DFT results

- VNi2Ga/germanium(111) metal-semiconductor junction: DFT-r2SCAN interfacial energy σ 0.35 J/m2
- Ti3Pt5/gallium arsenide (100) metal-semiconductor junction: DFT-r2SCAN interfacial energy σ 0.89 J/m2
- Hf2Au/silicon(111) metal-semiconductor junction: DFT-r2SCAN interfacial energy σ -0.33 J/m2
- pentamolybdenum trisilicide/aluminum antimonide (110) metal-semiconductor junction: DFT-r2SCAN interfacial energy σ 1.41 J/m2
- Ti3SiC2 on O-terminated diamond(110): DFT-r2SCAN interfacial energy σ -6.10 J/m2
- Mo3Ge/AlGaN2(10-10) metal-semiconductor junction: DFT-r2SCAN interfacial energy σ 1.99 J/m2
- Sc2Pt on 6H-SiC(000-1): DFT-r2SCAN interfacial energy σ 1.30 J/m2
- calcium/Ga2AsSb(110) metal-semiconductor junction: DFT-r2SCAN interfacial energy σ -2.98 J/m2
- calcium/InGaP2(110) metal-semiconductor junction: DFT-r2SCAN interfacial energy σ -2.95 J/m2
- PtGe on InGaAs2(001): DFT-r2SCAN interfacial energy σ 0.72 J/m2
- GdB2 on AlN(10-10): DFT-r2SCAN interfacial energy σ 1.81 J/m2
- cadmium/AlGaN2(0001) metal-semiconductor junction: DFT-r2SCAN interfacial energy σ 1.16 J/m2
- scandium dihydride/aluminum nitride (10-10) metal-semiconductor junction: DFT-r2SCAN interfacial energy σ 2.07 J/m2
- ScNi/3C-SiC(110) metal-semiconductor junction: DFT-r2SCAN interfacial energy σ 0.75 J/m2
- Ni5Ga3 on ZnO(0001): DFT-r2SCAN interfacial energy σ 1.35 J/m2
- TaSn2/germanium(111) metal-semiconductor junction: DFT-r2SCAN interfacial energy σ 0.86 J/m2
- NbGa3/beryllium telluride (001) metal-semiconductor junction: DFT-r2SCAN interfacial energy σ 0.93 J/m2
- Hf4CuSi4 on AlGaAs2(001): DFT-r2SCAN interfacial energy σ 0.65 J/m2
- lanthanum disilicide/gallium arsenide (110) metal-semiconductor junction: DFT-r2SCAN interfacial energy σ 0.10 J/m2
- YCu5 on GaN(000-1): DFT-r2SCAN interfacial energy σ 1.16 J/m2
- IrGa/β-Ga2O3(100) metal-semiconductor junction: DFT-r2SCAN interfacial energy σ 0.26 J/m2
- MgY/beryllium telluride (001) metal-semiconductor junction: DFT-r2SCAN interfacial energy σ -1.29 J/m2
- Mg2Cu on GaAs(110): DFT-r2SCAN interfacial energy σ 0.34 J/m2
- niobium/CdZnTe2(001) metal-semiconductor junction: DFT-r2SCAN interfacial energy σ 0.57 J/m2